Simulation summary

When Tc7Ni (space group P-6m2) is calculated with r2SCAN meta-GGA, the D_calc is 11.24 g/cc, the energy relative to the most stable decomposition products is 36 meV/atom and the density of states at the Fermi level is 1.03 per eV per atom. When Fe2Ru2Sn2TaY (space group No. 115) is calculated with r2SCAN meta-GGA, the D_calc is 10.18 g/cc, the cohesive energy (E_coh) is 5.24 eV/atom and the density of states at the Fermi level is 0.519 per eV per atom. When BaSrSi (space group F-43m) is calculated with r2SCAN+rVV10, the D_calc is 3.54 g/cc, the energy relative to the most stable decomposition products is 69 meV/atom and the cohesive energy (E_coh) is 3.42 eV/atom. When CaGe3Si4 (space group No. 164) is calculated with r2SCAN meta-GGA, the D_calc is 3.56 g/cc, the energy relative to the most stable decomposition products is 37 meV/atom and the cohesive energy (E_coh) is 4.22 eV/atom. When S4SnSr3 (space group No. 160) is calculated with r2SCAN+rVV10, the D_calc is 3.92 g/cc, the energy relative to the most stable decomposition products is 6 meV/atom and the cohesive energy (E_coh) is 4.70 eV/atom. When Sc2Ti (space group No. 191) is calculated with optB86b-vdW, the D_calc is 3.69 g/cc, the energy relative to the most stable decomposition products is 143 meV/atom and the density of states at the Fermi level is 1.68 per eV per atom. We ran r2SCAN meta-GGA on NbF3 (space group Pm-3m) and found that its D_calc is 3.51 g/cc, its energy relative to the most stable decomposition products is 167 meV/atom, its cohesive energy (E_coh) is 5.22 eV/atom and its density of states at the Fermi level is 0.54 per eV per atom. In the lab, it shows a density of 4.02 g/cm³. We ran r2SCAN meta-GGA on Ta3Ge (space group I-4) and found that its D_calc is 14.79 g/cc, its energy relative to the most stable decomposition products is 19 meV/atom, its cohesive energy (E_coh) is 7.25 eV/atom and its density of states at the Fermi level is 0.61 per eV per atom. As measured, Ta3Ge (I-4) has a density of 14.83 g/cm³ (Fe3P type, X-ray density, X-ray powder diffraction).